Mo2RuPtSi2 (Pmc21), 1 + 1 superlattice by GGA-PBEsol → formation energy -0.50 eV/atom
SrCaAgMg (P-1), 2 + 2 superlattice by r²SCAN+D3(BJ) → formation energy -0.12 eV/atom
barium zincate (BaZnO2) (R-3m) by r²SCAN → formation energy -2.13 eV/atom
TiHf2N (Cmmm) by r²SCAN → formation energy -0.90 eV/atom
Al3RuNi (Cmme), 2:2 superlattice by PET-OMat-S (machine-learned potential) → formation energy -0.60 eV/atom
LaPt2Ga2 (P4/nmm) by r²SCAN → formation energy -1.09 eV/atom
Ir3Ta (P63/mmc) by mBEEF → formation energy -0.72 eV/atom
Ag2CsIBrCl (Amm2), 1:1 superlattice by MS2 (remark: doubtful: it includes the strain energy of another functional's geometry) → formation energy -0.88 eV/atom